Computed values

Formula	Space group	Case	Method	Remark	Migration energy E_m within the (001) plane excluding ZPE [eV]	Diffusion barrier in the (001) plane with r2SCAN zero-point correction [eV]
W2C	P-31m	diffusion of interstitial F	PBEsol on rescaled r2SCAN geometries	not checked against measurements; reaching this path from the most stable site may cost more	1.04	1.04
Pd2Si	P-62m	diffusion of interstitial He	r2SCAN+rVV10 on rescaled r2SCAN geometries	not checked against measurements	1.70	1.70
WSi2	I4/mmm	diffusion of interstitial H	RPBE on rescaled r2SCAN geometries	not checked against measurements	0.31	0.32
Nb2N	P-31m	diffusion of interstitial F	RPBE on rescaled r2SCAN geometries	not checked against measurements; one hop wasn't confirmed by a DFT saddle, so a barrier may be higher	0.53	0.49